Calculated properties

Crystal, Case, Theory, Remark, "Core-level Hf 4f7/2 binding energy (from the vacuum level of the adsorbate-free surface, calibrated to one measured line) [eV]"
clean m-HfO2(-111), "surface Hf atom (bonded to 6 O, and to O of the adsorbate; 0.8 Å below the adsorbate-free surface's top heavy atom) beside adsorbed atomic O, coverage 0.76 per nm²", HSE06 ΔSCF on r²SCAN+rVV10 geometries, "its lab check passed, but had no case like this; its calibration, in a metal, may not carry over; less sure for a transition metal in a compound", 21.46